| Formula | Space group | Functional | Result | experiment |
|---|---|---|---|---|
| Hf5TaRh4 | P4/mmm | r2SCAN | energy of formation -0.71 eV/atom | - |
| SrPdIn6 | P4/mmm, #123 | r2SCAN | reflectance (450 nm) 65 %; reflectance (550 nm) 63 %; reflectance (633 nm) 65 %; reflectance (650 nm) 65 % | - |
| Ta5Ru6Al | Immm | r2SCAN | unscreened plasma energy of free electrons 3.46 eV; least unscreened plasma energy over polarisations 2.90 eV; lowest plasmon 23.53 eV; sunlight absorbed by an opaque piece 44 %; daylight through a 10 nm film 17 %; width of hyperbolic range 0.00 eV | - |
| RbGdBeS3 | Cmcm | r2SCAN+rVV10 shifted to the HSE06 gap | refractive index at 589 nm (along a) 2.26; refractive index at 589 nm (along b) 2.13; refractive index at 589 nm (along c) 2.27 | - |
| Fe4Pd4Pt | I4/mmm, #139 | r2SCAN | reflectance (450 nm) 63 %; reflectance (550 nm) 64 %; reflectance (633 nm) 63 %; reflectance (650 nm) 62 % | - |
| Ga2P3O9F3 | P63/m, #176 | r2SCAN | elastic constant (C11) 67.9 GPa; elastic constant (C12) -5.6 GPa; elastic constant (C13) 16.9 GPa; elastic constant (C33) 158 GPa; elastic constant (C44) 20.4 GPa | - |
| CdGeO3 ilmenite | R-3 | r2SCAN | bulk over shear modulus 2.90; longitudinal sound speed 6.13 km/s; transverse sound speed 2.98 km/s; mean sound speed 3.35 km/s; Debye temperature 444 K; minimum lattice thermal conductivity 1.3 W/(m K) | CdGeO3 (garnet): transverse speed of sound = 2.95 km/s (polycrystal, sample density 6.50 g/cm3); CdGeO3 (phase not stated): longitudinal speed of sound = 4.78 km/s (polycrystal, complex structure, not garnet, bulk density 5.71 g/cm3) |
| K3YNp2S6 | C2/m | r2SCAN+rVV10 | site moments (Np) 3.64 μB | - |